First-principles data

1. BaCa(CO3)2 (P21/m): DFT-r2SCAN nearest neighbours (C–O) 1.27 Å, nearest neighbours (Ca–O) 2.31 Å, nearest neighbours (Ba–O) 2.74 Å
2. WMoTe3Se (P-6m2): r²SCAN+rVV10 nearest neighbours (Mo–Se) 2.57 Å, nearest neighbours (Mo–Te) 2.71 Å, nearest neighbours (W–Te) 2.71 Å
3. TlCuNpTe3 (Cmcm): r²SCAN+rVV10 nearest neighbours (Cu–Te) 2.61 Å, nearest neighbours (Np–Te) 3.02 Å, nearest neighbours (Tl–Te) 3.45 Å
4. Cu3Ni4ZrO12 (Im-3): r²SCAN+U nearest neighbours (Cu–O) 1.89 Å, nearest neighbours (Ni–O) 1.92 Å, nearest neighbours (Zr–O) 2.44 Å
5. SnGe2Se2S (Cmc21): r²SCAN+rVV10 nearest neighbours (Ge–S) 2.40 Å, nearest neighbours (Ge–Se) 2.52 Å, nearest neighbours (Sn–S) 2.63 Å
6. CaAl2Se2S2 (Cccm): DFT-r2SCAN nearest neighbours (Al–S) 2.25 Å, nearest neighbours (Al–Se) 2.40 Å, nearest neighbours (Ca–S) 3.11 Å
7. C16H11ClO2 (P-1): r²SCAN+rVV10 nearest neighbours (C–H) 1.08 Å, nearest neighbours (C–O) 1.21 Å, nearest neighbours (C–C) 1.34 Å, nearest neighbours (C–Cl) 1.75 Å
8. La6Sn2SbTe3 (C2/m): r²SCAN+rVV10 nearest neighbours (La–Sn) 3.19 Å, nearest neighbours (La–Sb) 3.23 Å, nearest neighbours (La–Te) 3.30 Å
9. Sr5Ca (Pmmn): DFT-r2SCAN nearest neighbours (Sr–Ca) 4.21 Å, nearest neighbours (Sr–Sr) 4.21 Å
10. C11H13CrNO5S (P-1): r²SCAN+rVV10 nearest neighbours (N–H) 1.01 Å, nearest neighbours (H–C) 1.09 Å, nearest neighbours (C–O) 1.15 Å, nearest neighbours (N–C) 1.33 Å, nearest neighbours (C–C) 1.40 Å, nearest neighbours (C–S) 1.77 Å
11. La6Zn2Ga (Fmmm): DFT-r2SCAN nearest neighbours (La–Zn) 3.22 Å, nearest neighbours (La–Ga) 3.24 Å
12. Nb2Co3Ir3 (P-6m2): DFT-r2SCAN nearest neighbours (Ir–Ir) 2.64 Å, nearest neighbours (Co–Ir) 2.65 Å, nearest neighbours (Nb–Co) 2.66 Å, nearest neighbours (Nb–Ir) 2.70 Å
13. Sr2ZnRhO6 (R-3): DFT-r2SCAN nearest neighbours (Rh–O) 1.93 Å, nearest neighbours (Zn–O) 2.05 Å, nearest neighbours (Sr–O) 2.53 Å
14. Ag2CuAuO4 (Immm): r²SCAN+rVV10 nearest neighbours (Cu–O) 1.82 Å, nearest neighbours (Au–O) 1.99 Å, nearest neighbours (Ag–O) 2.06 Å
15. Co2Se3 (cobalt(III) selenide) (R-3c): DFT-r2SCAN nearest neighbours (Co–Se) 2.35 Å
16. Ce3AuS6 (Cmc21): DFT-r2SCAN nearest neighbours (Au–S) 2.42 Å, nearest neighbours (Ce–S) 2.73 Å
17. Ta6Mo2Os (C2/m): DFT-r2SCAN nearest neighbours (Ta–Mo) 2.74 Å, nearest neighbours (Ta–Os) 2.76 Å
18. NiGa3 (Cmcm): DFT-r2SCAN nearest neighbours (Ni–Ga) 2.43 Å
19. Ca3ZnGe3 (C2/m): DFT-r2SCAN nearest neighbours (Zn–Ge) 2.56 Å, nearest neighbours (Ge–Ge) 2.58 Å, nearest neighbours (Ca–Ge) 3.08 Å
20. Ca5Ni6Ge6 (Im-3m): DFT-r2SCAN nearest neighbours (Ni–Ge) 2.45 Å, nearest neighbours (Ca–Ge) 2.98 Å, nearest neighbours (Ca–Ni) 2.99 Å
21. Li2CaMoCl8 (P-1): r²SCAN+U+rVV10 nearest neighbours (Li–Cl) 2.32 Å, nearest neighbours (Mo–Cl) 2.36 Å, nearest neighbours (Ca–Cl) 2.67 Å
22. NiAuTe4 (P2/m): r²SCAN+rVV10 nearest neighbours (Ni–Te) 2.60 Å, nearest neighbours (Au–Te) 2.72 Å
23. Fr2TaI6 (I4/mmm): r²SCAN+rVV10 nearest neighbours (Ta–I) 2.77 Å, nearest neighbours (Fr–I) 4.06 Å
24. Ti2Pd2In (P4/mbm): DFT-r2SCAN nearest neighbours (Ti–Pd) 2.63 Å, nearest neighbours (Pd–In) 2.88 Å